DFT results

Crystal & Symmetry & System & Functional & Remark & Density of states within about 0.4 eV of the Fermi energy [states/eV per atom] \\
\hline
YSiGe & P6/mmm & 4 + 4 superlattice & r2SCAN & - & 0.488 \\
TaN & P63/mmc & - & r2SCAN-L & - & 0.168 \\
CuAgCd10 & P4/mmm & 1 + 1 superlattice & PBEsol & - & 0.352 \\
BaSrZn2Si2 & P4mm & - & HSE06 & - & 0.093 \\
TaW₂ & Fd3̄m & - & MS-PBEl & - & 0.888 \\
ScGa₂ & P6/mmm & - & r2SCAN & - & 0.371 \\
SnWO4 & I41md & - & PBEsol & - & 0.432 \\
HfMn2AsP & P4/mmm & 1 + 1 superlattice & r2SCAN & - & 0.751 \\
Sc₃SiS₂ & Immm & - & PBEsol & - & 0.327 \\
MoSi & Pnma & - & rMS-RPBEl & doubtful: the average over energy may be far from the value at the Fermi level itself, and can even change the other way & 0.433 \\
TaTi & P3̄m1 & 2/2 superlattice & revTPSS & - & 1.386 \\
YNi₂Ge₂ & P4/nmm & - & HSE06 & - & 0.372 \\